First-principles data

t-tellurium, +1.6% uniaxial deformation along [11̄00] by SevenNet-l3i5 (machine-learned potential) => lowest zone-center optical phonon frequency (negative if imaginary) 54.85 cm^-1
LaMn₂O₄ in C2/c by r2SCAN => maximum atom-resolved spin moment 4.410 Bohr magnetons
D022 VAl3 in I4/mmm by PBEsol (remark: without LO-TO splitting) => highest-frequency Γ mode without LO–TO splitting 392 cm^-1
ordered In₀.₈Al₀.₂As in R3m by r²SCAN+D3(BJ) => theoretical minimum vertical band gap 0.454 eV
GeSSe in P3m1 by MACE-MPA-0+D3(BJ) (machine-learned potential) => V/N 21.0 Å³/atom
AuCu₂I₃ in P3m1, uniaxially strained by +2.4% along [112̄0], zero transverse strain by PBE+D4 => theoretical band gap E_g 0.42 eV
FeMg₃O₈Si₂ in Pmc2₁ by PBEsol => theoretical band gap E_g 0.23 eV
MgPb₂Se₂Te in Imm2, under biaxial strain of -0.75% in the (010) plane by MACE-MPA-0 (machine-learned potential) => strain energy 1.196 meV atom⁻¹, mean in-plane stress σ_∥ (positive = tensile) -0.896 GPa
Hg₃Se₂Te₃Zn₂ in R3m, -2.4% uniaxial deformation along [112̄0] by PBE => strain energy 2.182 meV atom⁻¹, uniaxial stress (+ tensile, − compressive) -0.964 GPa
ordered Ga₀.₈Al₀.₂P in R3m by GFN1-xTB (tight binding) => isotropic shear modulus μ (Hill approximation) 39.17 GPa, polycrystalline Young's modulus (Hill) 98.73 GPa, elastic constant C11 127.8 GPa, elastic constant C12 42.98 GPa, elastic constant C13 35.11 GPa, elastic constant C33 135.8 GPa
RhNiAl2 in P4/mmm, at 1.5 GPa by PBE => density of states within about 0.2 eV of the Fermi energy 0.432 states/eV per atom, average band velocity magnitude at E_F 4.688 10⁵ m/s
SiO2 in Ima2, +1% biaxial strain in the (001) plane by PBEsol => theoretical band gap E_g 5.65 eV; vs experiment: unstrained SiO2 (amorphous, fused silica): band gap 9.0 eV (298 K)